With r2SCAN+rVV10//rev-vdW-DF2, we obtain for an Al/Cu-terminated η2-CuAl(001) slab (axes b < c < a) with adsorbed atomic Cl (periodic surface cell of 1.23 square nanometres) (remark: not checked against measurements; the surface itself rearranges) a ΔE$_f$ per adsorbate at 8.1 nm^-2 vs. Cl$_2$(g), mean of -2.41 eV and a ΔE$_f$ per adsorbate at 9.7 nm^-2 vs. Cl$_2$(g), mean of -2.27 eV.
With r2SCAN+rVV10//rev-vdW-DF2, we obtain for N(CH$_3$)$_2$ adsorbed on Al/Ru-terminated RuAl(110) (periodic surface cell of 1.01 square nanometres) (remark: not checked against measurements; the surface itself rearranges; a forced packing, past saturation; the slab's lower magnetic state isn't used) an integral formation energy per adsorbate at 6.9 nm⁻² coverage, vs. CH$_4$(g), NH$_3$(g) and H$_2$(g) of 2.61 eV.
Calculations on an adlayer of acac on Al-terminated NiAl(100) (1.0 nm² cell, acac: acetylacetonate) with RPBE//rev-vdW-DF2 (remark: not checked against measurements) yield an integral formation energy per adsorbate at 1.0 nm⁻² coverage, vs. CH$_4$(g), H$_2$O(g) and H$_2$(g) of 3.96 eV, an integral formation energy per adsorbate at 2.0 nm⁻² coverage, vs. CH$_4$(g), H$_2$O(g) and H$_2$(g) of 4.20 eV, an integral formation energy per adsorbate at 3.0 nm⁻² coverage, vs. CH$_4$(g), H$_2$O(g) and H$_2$(g) of 4.42 eV and an integral formation energy per adsorbate at 4.0 nm⁻² coverage, vs. CH$_4$(g), H$_2$O(g) and H$_2$(g) of 5.59 eV.
Calculations on adsorbed layer of F atoms on Rh(100) (periodic surface cell of 1.16 square nanometres) with r2SCAN+rVV10//rev-vdW-DF2 yield a ΔE$_f$ per adsorbate at 17.2 nm^-2 vs. F$_2$(g), mean of -2.43 eV and a ΔE$_f$ per adsorbate at 18.1 nm^-2 vs. F$_2$(g), mean of -2.30 eV.
Calculations on C/D0_23-ZrAl$_3$(110) (Al-terminated), with C as atoms (periodic surface cell of 1.47 square nanometres) with optB88-vdW//rev-vdW-DF2 (remark: not checked against measurements; the surface itself rearranges; at best metastable in rev-vdW-DF2) yield an E$_f$ per adsorbate at 10.2 nm⁻² (average, referenced to CH$_4$(g) and H$_2$(g)) of 1.68 eV.